First-principles data

1. Fe3Rh (Pm-3m): HSE12 (remark: not the ground state) net magnetization 2.69 μB per atom; vs measured: Fe0.75Rh0.25 (alloy): saturation moment per atom 2.39 μB (0 K)
2. CrIr3 (Pm-3m): DFT (LDA) net magnetization 0.25 μB per atom
3. 2H-VTe2: r2SCAN+rVV10 net magnetization 0.35 μB per atom
4. Co3PtNi2 (P3m1): HSEsol net magnetization 1.35 μB per atom